crystal, space group, system, method, remark, result, experiment
Ba2UNiO6, No. 225, -, r2SCAN, -, Debye temperature Θ_D from the average sound velocity 377.1 K, -
L12 PtNi3, Pm-3m, spins alternating (111) planes, PBEsol, -, magnetization M 0.0 μB per atom, "PtNi3 (Cu3Au type (L1_2), ordered, Pm-3m): saturation moment per atom 0.38 μB (annealed, ordered; extrapolated to 0 K)"
AsS2, No. 12, -, rev-vdW-DF2, -, a-axis lattice constant 13.27 Å; length of lattice vector b 3.719 Å; lattice constant c 5.312 Å; theoretical density 3.729 g/cm3; nearest-neighbor distance averaged over all atoms 2.203 Å; cell angle beta (conventional cell) 109.2 deg, -
SrPdNiSi5, Imm2, -, PET-OMat-S (machine-learned potential), -, ΔE_f -0.2 eV/atom, -
KAgMnF4, P4/mmm, -, PBE+U, -, mean atomic volume 16 Å3/atom, -
V2NbGa2, No. 127, -0.8% uniaxial strain along [110], SevenNet-0 (machine-learned potential), doubtful: it relaxed to a cell whose proportions differ from the given one's by over 8%, mean atomic volume 15 Å3/atom, -
Pb5Hf3Ti2O15, R3m, at 5 GPa, HSE06, -, calculated band gap E_g 3.8 eV, -
CaMgZnSi2, No. 119, -, MACE-MPA-0 (machine-learned potential), -, bulk modulus 56 GPa, -
CoIrAl2, No. 139, -, r2SCAN, -, mean atomic volume 12 Å3/atom, -
Sc3Ga2N5, I-4m2, -, SevenNet-l3i5 (machine-learned potential), -, C44 69.18 GPa; Hill-averaged Poisson ratio 0.340; isotropic aggregate V_P 7.396 km s⁻¹; transverse sound velocity v_t of the polycrystalline aggregate 3.646 km s⁻¹; Debye temperature Θ_D from the average sound velocity 511.4 K, -
YCo2P2, No. 139, -, r2SCAN-L, -, magnetization M 0.3 μB per atom, -
CaAg6Ge2, P4/mmm, +1% biaxial strain in the (001) plane, PBEsol, -, "near-Fermi-level density of states (DOS, window half-width ≈ 0.2 eV) 0.272 states/eV per atom; strain energy 0.917 meV atom⁻¹; average in-plane stress (σ_xx + σ_yy)/2 (tensile > 0) 0.804 GPa", -